DFT results

bare NiSi (010) substrate (Pnma axes, b < a, c), surface Ni atom (bonded to 4 Si, and to Zr of the adsorbate; 0.1 Å below the adsorbate-free surface's top heavy atom) beside intact adsorbed Zr(NEtMe)4, coverage 0.44 per nm² by RPBE ΔSCF on r2SCAN+rVV10 geometries (remark: its lab check passed, but had no case like this; the thin slab distorts; the surface is metastable, as it has a lower form; partly dissociated, with a bond stretched by over 18%; its calibration, in a metal, may not carry over) => BE(Ni 2p3/2) relative to the Fermi edge with single-line experimental calibration 853.06 eV
α-cristobalite SiO2(101) with 2.4 OSiMe3 and 2.4 OH per nm², Ni atom (in C10H10Ni; bonded to 8 C) of reacted NiCp2 (turned into C11H13Ni (with CH3 from the slab, on Si)), coverage 0.61 per nm² by r2SCAN ΔSCF on r2SCAN+rVV10 geometries (remark: its lab check passed, but had no case like this; one of several forms of this termination; its calibration, in a metal, may not carry over; other products may be lower; less sure for a transition metal in a compound) => binding energy Eb of the nickel 2p3/2 level with respect to the vacuum level of the surface without adsorbates (calibrated to one measured line) 858.51 eV